{"compound": "hexagonal Ru(10-10)/orthorhombic Bi2GeO5(110) Schottky contact", "method": "r²SCAN+rVV10 with HSE06 band edges", "remark": "this method failed a lab check: a barrier's change between two metals on one substrate", "Schottky barrier height for holes [eV]": 2.62}
{"compound": "Ti(0001)/NiGe(011) (MnP structure)", "method": "r²SCAN+rVV10", "metal–substrate distance [Å]": 1.60}
{"compound": "I-42d AgGaS2(101) on P3121 Te(10-10)", "method": "r²SCAN+rVV10 with HSE06 band edges", "valence band offset of AgGaS2 with respect to Te [eV]": -1.00, "conduction band offset of AgGaS2 with respect to Te [eV]": 0.86}
{"compound": "P-4m2 Si3Ge(112) [diamond structure (110)] on Ia-3 Gd2O3(110)", "method": "r²SCAN+rVV10 with HSE06 band edges", "remark": "4f levels left out", "valence band offset of Si3Ge with respect to Gd2O3 [eV]": 3.91, "conduction band offset of Si3Ge with respect to Gd2O3 [eV]": -0.66}